GaAlP2 [Cm, #8] / PBEsol+D3(BJ) / orientationally averaged effective hole mass (harmonic average) 0.339 m0
VFeTiO5 [Cm] / HSE06 / net spin moment 0.00 Bohr magnetons per atom